{"formula": "a-Al2O3 with OH coverage of 7.2 nm⁻²", "case": "F atom (in F5W; bonded to W) of the adsorbed product of the step O-H* + WF6 → O-WF5* + HF, areal coverage of 0.90 per square nanometer", "xc": "PBEsol ΔSCF on r2SCAN+rVV10 geometries", "remark": "its lab check passed, but had no case like this; one small patch, and a learned potential made the glass; the surface is metastable, as it has a lower form; the product may have lower forms; less sure, as electrons probably drifted into a level that the hole pulls down", "F 1s binding energy (referenced to the vacuum level of the adsorbate-free surface, calibrated to one measured line) [eV]": 690.33}
{"formula": "H3O⁺-assisted cleavage of the Si–N bond of Si(NH2)3-NH2 (a Si3N4 model cluster) by H3PO4 in water", "case": "3 more waters included explicitly, 1 mol dm⁻³ etchant with its components already associated, proceeds associatively", "xc": "r2SCAN-D4/SMD//B3LYP-D4", "remark": "this method missed its lab check; ωB97M-V's Si-N barriers are far below those from measured etch rates", "ΔG‡ at 25 °C (maximum rise in G from the reactants or any prior minimum) [kJ/mol]": 56.6, "log₁₀(k_TST/s⁻¹) per bond (25 °C, [preassociated etchant] = 1 M)": 2.9}